Crystal; Symmetry; System; Functional; Result; measured
C4FeGd2Mn; Pmc21, No. 26; -; DFT-r2SCAN; formation energy 0.02 eV per atom; -
CsF6FeZn; Imma, No. 74; element: Fe; PBEsol+U+V; "mean U by linear response 5.36 eV; mean V to the ligands by linear response 1.35 eV; d share of the valence-band top by PBEsol+U+V 6 %"; -
IPY2; P63/mmc, No. 194; non-spin-polarized; DFT-r2SCAN; formation energy -1.54 eV per atom; -
α-CTa2; P-3m1, No. 164; -; DFT-r2SCAN; "shear modulus 149 GPa; Young's modulus 377 GPa"; -
INZr; P21/m, No. 11; -; r²SCAN+rVV10; "density 5.41 g/cm³; energy above competing phases 13 meV/atom; cohesive energy 5.73 eV/atom"; INZr (FeOCl type, Pmmn): density 5.31 g/cm³ (X-ray density, X-ray powder diffraction)
AcGe2Pt; Cmcm, No. 63; -; DFT-r2SCAN; "density 10.52 g/cm³; cohesive energy 5.22 eV/atom; states at Fermi level 0.336 per eV per atom"; -
Al4CeRu5; C2/m, No. 12; non-spin-polarized; DFT-r2SCAN; volume 14.5 Å³ per atom; -
CeGe2Pd; Cmcm, No. 63; -; DFT-r2SCAN; magnetic moment 0.00 μB per atom; -
C4NiSc3; Immm, No. 71; -; DFT-PBE; "density 4.47 g/cm³; energy above competing phases -18 meV/atom; cohesive energy 6.51 eV/atom; states at Fermi level 0.27 per eV per atom"; -
AuPtSc; I4mm, No. 107; -; DFT-r2SCAN; "density 13.68 g/cm³; cohesive energy 5.36 eV/atom; states at Fermi level 0.47 per eV per atom"; -
LiAu4; I4/m; -; DFT-PBE; formation energy -0.28 eV per atom; -
La2ZnSb4; P-4m2; -; DFT-PBE; magnetic moment 0.00 μB per atom; -
Cd2I6Sr; R-3m, No. 166; -; HSE06+D3; calculated band gap 3.20 eV; -
FeLiO2; P21, No. 4; -; r²SCAN+U; lead of parallel spins over the best other order -262 meV per magnetic atom; -
AsCaFMn; P4/nmm, No. 129; -; DFT-r2SCAN; "largest atomic moment 3.83 μB; magnetisation 0.00 T"; -
AsBeCo4Fe2; P4/mmm, No. 123; -; DFT-r2SCAN; "largest atomic moment 3.02 μB; magnetisation 1.48 T; size of the spin polarisation at Fermi level 96 %; lead of parallel spins over the best other order 244 meV per magnetic atom"; -
Cl6ReRu; R3, No. 146; -; r²SCAN+rVV10; "largest atomic moment 1.72 μB; magnetisation 0.00 T; lead of parallel spins over the best other order -2 meV per magnetic atom"; -
C3N6Y2; C2/m, No. 12; -; DFT-PBE; formation energy -0.77 eV per atom; -
B2O6TaTl; P-3, No. 147; -; DFT-r2SCAN; formation energy -2.48 eV per atom; -
NaSn2As2; R-3m; -; DFT-r2SCAN; "density 5.25 g/cm³; cohesive energy 2.98 eV/atom; states at Fermi level 0.30 per eV per atom"; -
TlCrF4; C2/c; -; a study of an altermagnet's splitting in HSE06 (with r²SCAN+U's k-mesh correction); mean altermagnetic splitting in HSE06 0.049 eV; -
ScMnIn; Imma; -; DFT-r2SCAN; "density 5.85 g/cm³; energy above competing phases 88 meV/atom; cohesive energy 3.50 eV/atom; states at Fermi level 0.64 per eV per atom"; -
Rb2SnSb2; Ibam; -; DFT-HSE06; calculated least direct gap 1.27 eV; -
Ga9Ni11; P4/m, No. 83; -; DFT-r2SCAN; bulk modulus 175 GPa; -